{"formula": "(100)-oriented tetragonal Ag8 Al1 surface", "sg": "I4/mmm", "case": "12.8 Å film", "xc": "HISS", "remark": "doubtful", "work function [eV]": 4.04}
{"formula": "(110)-oriented tetragonal Ga2 Mg4 N1 surface", "sg": "I41/amd", "case": "7.5 Å film", "xc": "HSE12", "work function [eV]": 3.65}
{"formula": "Mo1 Nb8 V2", "case": "(100)-cut slab, about 8 Å thick (on the ordered crystal's own axes), with W for the outermost V", "xc": "DFT-PBEsol", "work function [eV]": 4.23}
{"formula": "MgLaCu2Ga2", "sg": "P-3m1", "case": "(10-10) surface, 11.0 Å film", "xc": "DFT-PBEsol", "work function [eV]": 4.29}